{"formula": "cupric selenite (CuSeO3)", "sg": "P21/c", "case": "for T = 600 K", "xc": "r2SCAN+rVV10", "50% quantile of the κ_L-weighted phonon frequency distribution for a 100 nm grain size [cm⁻¹]": 55, "90% quantile of the κ_L-weighted phonon frequency distribution for a 100 nm grain size [cm⁻¹]": 212}
{"formula": "BaMgS2", "sg": "Pmmn", "case": "for T = 300 K", "xc": "r2SCAN+rVV10", "50% quantile of the κ_L-weighted phonon frequency distribution for a 100 nm grain size [cm⁻¹]": 83, "90% quantile of the κ_L-weighted phonon frequency distribution for a 100 nm grain size [cm⁻¹]": 272}
{"formula": "zinc(II) carbonate (ZnCO3)", "sg": "Pnma", "case": "for T = 600 K", "xc": "r²SCAN", "50% quantile of the κ_L-weighted phonon frequency distribution for a 100 nm grain size [cm⁻¹]": 79, "90% quantile of the κ_L-weighted phonon frequency distribution for a 100 nm grain size [cm⁻¹]": 314}
{"formula": "BeCu2SnTe4", "sg": "I-4", "case": "for T = 300 K", "xc": "r2SCAN+rVV10", "50% quantile of the κ_L-weighted phonon frequency distribution for a 100 nm grain size [cm⁻¹]": 47, "90% quantile of the κ_L-weighted phonon frequency distribution for a 100 nm grain size [cm⁻¹]": 87}
{"formula": "Ba2S2Te2Zr", "sg": "I4/mmm", "case": "for T = 600 K", "xc": "r2SCAN+rVV10", "50% quantile of the κ_L-weighted phonon frequency distribution for a 100 nm grain size [cm⁻¹]": 61, "90% quantile of the κ_L-weighted phonon frequency distribution for a 100 nm grain size [cm⁻¹]": 191}
{"formula": "HgMg2Se3", "sg": "Cc", "case": "for T = 300 K", "xc": "r2SCAN+rVV10", "50% quantile of the κ_L-weighted phonon frequency distribution for a 100 nm grain size [cm⁻¹]": 51, "90% quantile of the κ_L-weighted phonon frequency distribution for a 100 nm grain size [cm⁻¹]": 105}
{"formula": "ordered Sr0.8Ca0.2Te", "sg": "I4/mmm", "case": "for T = 300 K", "xc": "r2SCAN+rVV10", "50% quantile of the κ_L-weighted phonon frequency distribution for a 100 nm grain size [cm⁻¹]": 66, "90% quantile of the κ_L-weighted phonon frequency distribution for a 100 nm grain size [cm⁻¹]": 98}
{"formula": "BaMgO8S2", "sg": "R-3", "case": "for T = 600 K", "xc": "r²SCAN", "50% quantile of the κ_L-weighted phonon frequency distribution for a 100 nm grain size [cm⁻¹]": 68, "90% quantile of the κ_L-weighted phonon frequency distribution for a 100 nm grain size [cm⁻¹]": 217}
{"formula": "CuNi3O4", "sg": "Cmmm", "case": "at 600 K", "xc": "r2SCAN+U", "50% quantile of the κ_L-weighted phonon frequency distribution for a 100 nm grain size [cm⁻¹]": 118, "90% quantile of the κ_L-weighted phonon frequency distribution for a 100 nm grain size [cm⁻¹]": 274}
{"formula": "magnesium monosulfide (MgS)", "sg": "R3m", "case": "for T = 300 K", "xc": "r²SCAN", "50% quantile of the κ_L-weighted phonon frequency distribution for a 100 nm grain size [cm⁻¹]": 118, "90% quantile of the κ_L-weighted phonon frequency distribution for a 100 nm grain size [cm⁻¹]": 215}
{"formula": "BaFeRhO6", "sg": "P312", "case": "at 600 K", "xc": "r2SCAN+U", "50% quantile of the κ_L-weighted phonon frequency distribution for a 100 nm grain size [cm⁻¹]": 71, "90% quantile of the κ_L-weighted phonon frequency distribution for a 100 nm grain size [cm⁻¹]": 283}
{"formula": "HfZrO4", "sg": "I41md", "case": "at 300 K", "xc": "r²SCAN", "50% quantile of the κ_L-weighted phonon frequency distribution for a 100 nm grain size [cm⁻¹]": 161, "90% quantile of the κ_L-weighted phonon frequency distribution for a 100 nm grain size [cm⁻¹]": 502}
{"formula": "Li2SeO4", "sg": "R-3", "case": "at 300 K", "xc": "r²SCAN", "50% quantile of the κ_L-weighted phonon frequency distribution for a 100 nm grain size [cm⁻¹]": 54, "90% quantile of the κ_L-weighted phonon frequency distribution for a 100 nm grain size [cm⁻¹]": 160}
{"formula": "nickel tungsten oxide (NiWO4)", "sg": "C2/m", "case": "for T = 300 K", "xc": "r2SCAN+U", "50% quantile of the κ_L-weighted phonon frequency distribution for a 100 nm grain size [cm⁻¹]": 64, "90% quantile of the κ_L-weighted phonon frequency distribution for a 100 nm grain size [cm⁻¹]": 214}
{"formula": "Cu2La2O5", "sg": "C2/m", "case": "for T = 300 K", "xc": "r²SCAN", "50% quantile of the κ_L-weighted phonon frequency distribution for a 100 nm grain size [cm⁻¹]": 79, "90% quantile of the κ_L-weighted phonon frequency distribution for a 100 nm grain size [cm⁻¹]": 291}
{"formula": "Sr2MnGaTe5", "sg": "Cmc21", "case": "at 300 K", "xc": "r2SCAN+rVV10", "50% quantile of the κ_L-weighted phonon frequency distribution for a 100 nm grain size [cm⁻¹]": 42, "90% quantile of the κ_L-weighted phonon frequency distribution for a 100 nm grain size [cm⁻¹]": 89}
{"formula": "PPrS4", "sg": "I41/acd", "case": "for T = 300 K", "xc": "r²SCAN", "50% quantile of the κ_L-weighted phonon frequency distribution for a 100 nm grain size [cm⁻¹]": 36, "90% quantile of the κ_L-weighted phonon frequency distribution for a 100 nm grain size [cm⁻¹]": 78}
{"formula": "AgTa3O8", "sg": "Ibam", "case": "at 300 K", "xc": "r²SCAN", "50% quantile of the κ_L-weighted phonon frequency distribution for a 100 nm grain size [cm⁻¹]": 120, "90% quantile of the κ_L-weighted phonon frequency distribution for a 100 nm grain size [cm⁻¹]": 586}
{"formula": "BaCaOSb2Sr2", "sg": "I4mm", "case": "for T = 300 K", "xc": "r2SCAN+rVV10", "50% quantile of the κ_L-weighted phonon frequency distribution for a 100 nm grain size [cm⁻¹]": 53, "90% quantile of the κ_L-weighted phonon frequency distribution for a 100 nm grain size [cm⁻¹]": 150}
{"formula": "Mn3O2Sb2Sr2", "sg": "I4/mmm", "case": "for T = 300 K", "xc": "r²SCAN", "50% quantile of the κ_L-weighted phonon frequency distribution for a 100 nm grain size [cm⁻¹]": 68, "90% quantile of the κ_L-weighted phonon frequency distribution for a 100 nm grain size [cm⁻¹]": 208}
{"formula": "ordered Ba0.25Sr0.25Ca0.5Te", "sg": "P2/m", "case": "for T = 600 K", "xc": "r2SCAN+rVV10", "50% quantile of the κ_L-weighted phonon frequency distribution for a 100 nm grain size [cm⁻¹]": 51, "90% quantile of the κ_L-weighted phonon frequency distribution for a 100 nm grain size [cm⁻¹]": 93}
{"formula": "F10RbY3", "sg": "Fm-3m", "case": "for T = 300 K", "xc": "r²SCAN", "50% quantile of the κ_L-weighted phonon frequency distribution for a 100 nm grain size [cm⁻¹]": 56, "90% quantile of the κ_L-weighted phonon frequency distribution for a 100 nm grain size [cm⁻¹]": 208}
{"formula": "GaLaOSe2", "sg": "Pca21", "case": "for T = 600 K", "xc": "r²SCAN", "50% quantile of the κ_L-weighted phonon frequency distribution for a 100 nm grain size [cm⁻¹]": 54, "90% quantile of the κ_L-weighted phonon frequency distribution for a 100 nm grain size [cm⁻¹]": 271}
{"formula": "cervantite (antimony dioxide)", "case": "for T = 600 K", "xc": "r²SCAN", "50% quantile of the κ_L-weighted phonon frequency distribution for a 100 nm grain size [cm⁻¹]": 71, "90% quantile of the κ_L-weighted phonon frequency distribution for a 100 nm grain size [cm⁻¹]": 285}
{"formula": "BiO4Sc", "sg": "P2/c", "case": "for T = 300 K", "xc": "r²SCAN", "50% quantile of the κ_L-weighted phonon frequency distribution for a 100 nm grain size [cm⁻¹]": 82, "90% quantile of the κ_L-weighted phonon frequency distribution for a 100 nm grain size [cm⁻¹]": 274}
{"formula": "NaOsO3", "sg": "Pnma", "case": "at 600 K", "xc": "r²SCAN", "50% quantile of the κ_L-weighted phonon frequency distribution for a 100 nm grain size [cm⁻¹]": 94, "90% quantile of the κ_L-weighted phonon frequency distribution for a 100 nm grain size [cm⁻¹]": 303}
{"formula": "CuGeInSe4", "sg": "I-4", "case": "for T = 300 K", "xc": "r2SCAN+rVV10", "50% quantile of the κ_L-weighted phonon frequency distribution for a 100 nm grain size [cm⁻¹]": 40, "90% quantile of the κ_L-weighted phonon frequency distribution for a 100 nm grain size [cm⁻¹]": 70}
{"formula": "BaCu2Te2", "sg": "Pnma", "case": "for T = 300 K", "xc": "r2SCAN+rVV10", "50% quantile of the κ_L-weighted phonon frequency distribution for a 100 nm grain size [cm⁻¹]": 48, "90% quantile of the κ_L-weighted phonon frequency distribution for a 100 nm grain size [cm⁻¹]": 102}
{"formula": "Se4TeZr", "sg": "P2/m", "case": "for T = 300 K", "xc": "r2SCAN+rVV10", "50% quantile of the κ_L-weighted phonon frequency distribution for a 100 nm grain size [cm⁻¹]": 44, "90% quantile of the κ_L-weighted phonon frequency distribution for a 100 nm grain size [cm⁻¹]": 122}
{"formula": "β-bismuth orthoniobate", "case": "for T = 300 K", "xc": "r²SCAN", "50% quantile of the κ_L-weighted phonon frequency distribution for a 100 nm grain size [cm⁻¹]": 53, "90% quantile of the κ_L-weighted phonon frequency distribution for a 100 nm grain size [cm⁻¹]": 387}
{"formula": "terbium oxide chloride (TbOCl)", "sg": "P4/nmm", "case": "for T = 300 K", "xc": "r²SCAN", "50% quantile of the κ_L-weighted phonon frequency distribution for a 100 nm grain size [cm⁻¹]": 103, "90% quantile of the κ_L-weighted phonon frequency distribution for a 100 nm grain size [cm⁻¹]": 436}
{"formula": "gadolinium digermanate (Gd2Ge2O7)", "sg": "P41212", "case": "for T = 600 K", "xc": "r²SCAN", "50% quantile of the κ_L-weighted phonon frequency distribution for a 100 nm grain size [cm⁻¹]": 55, "90% quantile of the κ_L-weighted phonon frequency distribution for a 100 nm grain size [cm⁻¹]": 124}